Mn5Sn(PO4)6 in P1, #1 was studied in r²SCAN+U, where its magnetization equals 0.13 T. Fe2CrTi3(PO4)6 in P1 was studied in r²SCAN+U, where its bulk-to-shear modulus ratio equals 2.70, its longitudinal sound velocity vL equals 7.98 km/s, its transverse sound velocity equals 3.98 km/s, its Debye sound velocity vD equals 4.46 km/s, its ΘD equals 577 K and its κ_min equals 1.7 W/(m·K). Within r²SCAN+U, KCe(CO3)2 in C2/c is found to have a Vzz(K) of -0.73 ×10²¹ V/m², a K-site field-gradient asymmetry parameter of 0.42, a K quadrupolar coupling constant CQ (absolute value) of 1.06 MHz, a highest pure quadrupole resonance frequency of potassium of 0.546 MHz, a Vzz(C) of 2.95 ×10²¹ V/m² and a C-site field-gradient asymmetry parameter of 0.24. Within r2SCAN, Ca2Au3Ga2 in C2/m is found to have a mean atoms-in-molecules (AIM) charge on Ca of 1.40 e, a mean atoms-in-molecules (AIM) charge on Au of -0.94 e and a mean atoms-in-molecules (AIM) charge on Ga of 0.01 e. Ba3(BO3)As in P63/mmc, #194 was studied in r2SCAN, where its effective mass of electrons in the (001) plane equals 1.8 mₑ and its electron effective mass me* along the c direction equals 0.61 mₑ. Within r2SCAN, Ba3BN3 in P4/mmm, #123 is found to have a mean atoms-in-molecules (AIM) charge on Ba of 1.37 e, a mean atoms-in-molecules (AIM) charge on B of 2.06 e and a mean atoms-in-molecules (AIM) charge on N of -2.06 e. Zr2TiNbN in P4/mmm, #123 was studied in r2SCAN, where its electron occupation of the 2p subshell per nitrogen atom equals 4.1 and its N 2p-band center vs. EF (occupied states) equals -4.80 eV. Ca3Au9In2 in Immm, #71 was studied in r2SCAN, where its density of states at the Fermi energy including spin-orbit interaction equals 0.30 per eV per atom.